DFT results

LAK on r²SCAN geometries run on amorphous InGaZnO4 (cooled at 3 K/ps), Zn atom (bonded to 4 O at 1.92 to 2.09 Å), defect-free, quenched sample 4 (remark: such values missed their lab check; a learned potential made the glass) finished: ⁶⁷Zn NMR quadrupolar coupling parameter C_Q = -25.4 MHz